DFT results

crystal  symmetry  case  method  remark  surface energy [J/m2]
TaRhSi  Pnma  (001) surface, 10.9 Å film  PET-OMat-S (machine-learned potential)  -  2.65
monoclinic NbMo2Al8 (100)  C2/m, #12  4.5 Å thin film  HSE06  doubtful: it includes the strain energy of another functional's geometry  2.19
cubic ScPtAgIn (110)  F-43m, #216  9.3 Å thin film  r²SCAN+SOC  doubtful: it includes the strain energy of another functional's geometry  1.16
tetragonal Pt4PdNi5 (101)  P4/mmm, #123  10.6 Å thin film  EAM (force field)  doubtful: the cells may differ in a second way, such as a distortion that only some of them made, so their differences needn't come from the stated change  2.39
orthorhombic Li2SiO3 (110)  Cmc2_1, #36  4.7 Å thin film  r2SCAN  -  1.09
hexagonal Y3FeAl3Sn2 (10-10)  P-62m, #189  6.2 Å thin film  HSEsol  doubtful: it includes the strain energy of another functional's geometry  1.32
tetragonal Ir2PdGa3 (110)  P4/mmm, #123  4.1 Å thin film  HISS  doubtful: it includes the strain energy of another functional's geometry  1.91
trigonal InB3N4 (11-20)  P3m1, #156  6.9 Å thin film  r²SCAN+SOC  doubtful: it includes the strain energy of another functional's geometry  -0.82
Sr2PtAl  R3m  (11-20) surface, 8.7 Å film  optB88-vdW  doubtful: it includes the strain energy of another functional's geometry  0.68
imiterite (Ag2HgS2)  -  (010) surface plane, 7.9 Å thin film  PBEsol+D3(BJ)  doubtful: it includes the strain energy of another functional's geometry  0.91
TaNi4Ga  C2/m  (010) surface, 11.7 Å film  r2SCAN  -  2.56
hexagonal Mg2PtSn (0001)  P6_3/mmc, #194  12.6 Å thin film  r2SCAN  -  0.94
monoclinic FePdNi4 (100)  C2/m, #12  3.8 Å thin film  PET-OMat-S (machine-learned potential)  -  2.23
hexagonal ScTi3In3 (0001)  P6_3/m, #176  4.7 Å thin film  HISS  doubtful: it includes the strain energy of another functional's geometry  1.25
tetragonal Ti5ZnSb2 (100)  I4/mcm, #140  10.4 Å thin film  SOGGA  doubtful: it includes the strain energy of another functional's geometry  1.81
MoIr5  C2/m  (010) surface, 5.8 Å film  r2SCAN  -  3.34
tetragonal Ti2In3 (110)  P4/m, #83  9.5 Å thin film  PBEsol  -  1.40
tetragonal SrIr2In2 (100)  P4/nmm, #129  9.0 Å thin film  HSE06  doubtful: it includes the strain energy of another functional's geometry  0.94
orthorhombic ZrPdSb (001)  Pnma, #62  4.0 Å thin film  r2SCAN  -  1.48
hexagonal Mn2Ge (10-10)  P6_3/mmc, #194  10.7 Å thin film  r2SCAN  doubtful: it includes the strain energy of another functional's geometry  1.33
orthorhombic Ti2TaSi6 (001)  C222, #21  19.6 Å thin film  LDA  doubtful: it includes the strain energy of another functional's geometry  2.30
tetragonal MnRu5Al4 (110)  P4/mmm, #123  6.3 Å thin film  LDA  doubtful: it includes the strain energy of another functional's geometry  2.87
trigonal Ti5Ni7 (10-10)  P-3m1, #164  4.1 Å thin film  PBEsol  -  2.41
Pb5SSe4  I4/m  (001) surface, 12.1 Å film  PET-OMat-S (machine-learned potential)  -  0.13